DFT results

PBEsol ΔSCF on r2SCAN+rVV10 geometries gives a surface Ga atom (bonded to 3 O, and to O of the adsorbate; 2.0 Å below the adsorbate-free surface's top heavy atom) beside intact adsorbed CO2 on bare a-InGaZnO4 surface (coverage 0.86 per nm²) (remark: its lab check passed, but had no case like this; one small patch, and a learned potential made the glass; a bond of the surface opens) a Ga 2p3/2 binding energy shift relative to the substrate peak of 0.52 eV.